DFT results

- AuNbS₃ in Cmcm, no. 63, neutral hydrogen at an interstitial site, 30 atoms/cell: HSE density of states N(E) averaged over approximately EF ± 0.4 eV 0.125 states/eV per atom
- Y8In3GaO2 in Pm: r²SCAN density of states N(E) averaged over approximately EF ± 0.4 eV 0.478 states/eV per atom, mixing enthalpy with respect to P21/m Y₄In₂O and P21/m Y₄Ga₂O -2.853 meV per atom
- CoNi₂Zn in I4/mmm, no. 139, neutral antisite zinc on the nickel sublattice, 32 atoms/cell: GGA-PBEsol density of states N(E) averaged over approximately EF ± 0.4 eV 1.103 states/eV per atom, DOS spin polarization near EF -57.70 %, cell spin magnetic moment 17.37 μB, maximum spin magnetic moment on a single atom 1.497 μB
- HfSe₃TaTe in P3m1, no. 156, neutral selenium vacancy defect (site 3 of 3), 24 atoms/cell: r²SCAN density of states N(E) averaged over approximately EF ± 0.4 eV 0.369 states/eV per atom